Cu3GeS4 (space group I-42m), (102) surface | the study of adsorption in HSE06+D4 (starting from r2SCAN's structures) | ΔE$_{ads}$ of H (HSE06-D4): -1.09 eV | ΔE$_{ads}$ of S (HSE06-D4): 0.02 eV | HSE06-D4 adsorption energy of H relative to that of S: -1.10 eV
Hf2ZnSb3 (space group P-4m2), (111) surface | r2SCAN | electron work function: 4.47 eV
BiIn$_{31}$Se$_{32}$S$_{16}$ (space group Cm, no. 8) | HSEsol | calculated electronic band gap: 2.11 eV
Ba$_3$Fe$_3$N$_5$(01$\bar{2}$) surface (space group P$\bar{1}$, no. 2) | r2SCAN | electron work function: 1.47 eV
Ag$_3$SbSe$_4$ (space group I$\bar{4}$2m, no. 121) | r2SCAN+rVV10 | magnetization M: 0.00 Bohr magnetons per atom
MgZnGe (space group P4/nmm, no. 129) | PBEsol | mean atomic volume: 17.8 Å³ per atom
melilite-type Sr$_2$MgGe$_2$O$_7$ | r2SCAN | shear modulus of elasticity: 39 GPa | Young's modulus E: 101 GPa
Na$_3$AsSe$_3$(110) surface (space group P2$_1$3, no. 198) | r2SCAN | surface energy per unit area: 0.30 J m-2
CuCdIn4 (space group P4/mcc) | r2SCAN+rVV10 | magnetization M: 0.00 Bohr magnetons per atom
In$_5$As$_3$S$_3$(010) surface (space group Cm, no. 8) | r2SCAN+rVV10 | surface energy per unit area: 0.64 J m-2
Bi$_8$In$_4$CrNb$_3$O$_{28}$(01$\bar{1}$) surface (space group P1, no. 1) | r2SCAN | surface energy per unit area: 0.68 J m-2
Al$_2$BiAs (space group I$\bar{4}$2d, no. 122) | r2SCAN+rVV10 | shear modulus of elasticity: 34 GPa | Young's modulus E: 86 GPa